Compound, Symmetry, Functional, Elastic constant (C44) [GPa], Elastic constant (C55) [GPa], Elastic constant (C66) [GPa], Elastic constant (C14) [GPa], Elastic constant (C15) [GPa], Elastic constant (C16) [GPa]
Bi4Ru2O11 (bismuth ruthenium oxide), P-1, r²SCAN, 29.4, 30.6, 77.0, 1.1, -16.0, 0.2